First-principles data

| Compound | System | Functional | Remark | Zn 2p XPS binding energy shift vs. the mean over Zn atoms in the defect-free film [eV] |
|---|---|---|---|---|
| amorphous ternary oxide containing gallium and zinc in a mole ratio of 1 to 5 | Zn atom (neighbours O at 1.87, 2.00 and 2.31 Å; H at 1.54 Å; nearest metal Ga at 2.82 Å; 1.54 Å from the defect) at interstitial H (charge -1; as H on metal; nearest metals Zn at 1.5 Å, Zn at 2.0 Å, Zn at 2.7 Å, Zn at 2.8 Å and Zn at 3.0 Å) | r2SCAN ΔSCF | not checked against measurements; a learned potential made the glass; usually not the lowest form at this charge; without the cell's charged background, about 0.2 eV higher per unit of positive charge | 0.23 |
| amorphous In-Ga-Zn oxide (In:Ga:Zn = 2:1:3) | Zn atom (neighbours O at 1.96, 1.98, 2.14 and 2.37 Å; H at 1.61 Å; nearest metal Ga at 2.65 Å; 1.61 Å from the defect) at an O vacancy holding one H (charge -1; as H on metal; the missing O was bonded to 2 In, 1 Ga and 1 Zn; nearest metals In at 1.8 Å, In at 2.2 Å, Ga at 2.4 Å, Zn at 2.8 Å and Zn at 3.4 Å) | LAK ΔSCF on r2SCAN geometries | not checked against measurements; a learned potential made the glass; it may ionize in a larger cell; metals trap two of the electrons, and in HSE06 such forms are almost never as stable as charge +1; includes a lasting rearrangement of the glass; without the cell's charged background, about 0.2 eV higher per unit of positive charge | 0.10 |
| amorphous Ga-Zn oxide (Ga:Zn = 1:2) | Zn atom (with a share of the trapped electrons; neighbours O at 1.86 and 1.99 Å; nearest metal Ga at 2.37 Å; 1.39 Å from the defect) at an O vacancy (charge 0; the missing O was bonded to 1 Ga and 3 Zn; nearest metals Zn at 1.4 Å, Ga at 1.7 Å, Zn at 2.5 Å, Zn at 2.7 Å and Zn at 2.8 Å) | r2SCAN ΔSCF | not checked against measurements; a learned potential made the glass | 0.18 |